Task: estimate the HISS result for interstitial H in amorphous In-Ga-Zn oxide (In:Ga:Zn = 1:3:2) (168-atom sample no. 3) (remark: a learned potential made the glass; the activation energy is too high, to judge by measurements; the highest saddle's energy is only estimated).
Answer: long-range migration barrier from the deepest site (charge +1) 1.91 eV

Q: What does rev-vdW-DF2 give for Ru(CH₂CCH₂) adsorbed on the Ru(0001) surface (remark: this method missed its lab check)?
A: The formation energy (against Ru(s), CH4(g) and H2(g)) is 3.52 eV.